DFT results

According to HSE06-D3(BJ)//r2SCAN+rVV10, the reaction O-[C5H13O2Si]* + RuCp2 → O-Ru(C5H5)* + [C5H13O2Si]C5H5 (RuCp2 = bis(cyclopentadienyl)ruthenium) at a full inhibitor layer of trimethoxy(propyl)silane (bound by Si(nPr)(OMe)3 + H* → SiC5H13O2* + CH4O; 2.8 per nm²) on a-SiO2 with an OH site density of 4.1 sites/nm² (1.45 nm² cell) (remark: not checked against measurements; from a constrained structure, not a true saddle; one patch of a glass that a learned potential made; the slab has a lower form) has an E_TS − E(separated reactants) of 5.06 eV and an energy barrier with respect to the adsorbed state of 5.61 eV.